Computed values

According to G0W0@HSE06, FeSbO2F2 (C2/c) (start: HSE06) has a band gap by G0W0 from HSE06 of 3.74 eV, a least direct gap within one spin by G0W0 from HSE06 of 3.77 eV, a splitting of the conduction edge between the spins by G0W0 from HSE06 of 0.00 eV and a splitting of the valence edge between the spins by G0W0 from HSE06 of 0.00 eV. At the G0W0@HSE06 level, VTi$_2$O$_4$ (C2/c) (start: HSE06) shows a band gap by G0W0 from HSE06 of 2.17 eV, a least direct gap within one spin by G0W0 from HSE06 of 2.24 eV, a splitting of the conduction edge between the spins by G0W0 from HSE06 of 0.00 eV and a splitting of the valence edge between the spins by G0W0 from HSE06 of 0.00 eV. At the G0W0@HSE06 level, VMg$_4$O$_5$ (C2/m) (start: HSE06) shows a band gap by G0W0 from HSE06 of 4.30 eV, a least direct gap within one spin by G0W0 from HSE06 of 4.41 eV, a splitting of the conduction edge between the spins by G0W0 from HSE06 of 0.00 eV and a splitting of the valence edge between the spins by G0W0 from HSE06 of 0.00 eV. According to G0W0@HSE06, Fe$_9$O$_{10}$ (P$\bar{1}$) (start: HSE06) has a band gap by G0W0 from HSE06 of 1.62 eV, a least direct gap within one spin by G0W0 from HSE06 of 1.67 eV, a splitting of the conduction edge between the spins by G0W0 from HSE06 of 0.91 eV and a splitting of the valence edge between the spins by G0W0 from HSE06 of 0.13 eV. At the G0W0@HSE06 level, VCaO$_2$ (I4$_1$/amd) (start: HSE06) shows a band gap by G0W0 from HSE06 of 3.77 eV, a least direct gap within one spin by G0W0 from HSE06 of 4.18 eV, a splitting of the conduction edge between the spins by G0W0 from HSE06 of 0.00 eV and a splitting of the valence edge between the spins by G0W0 from HSE06 of 0.00 eV.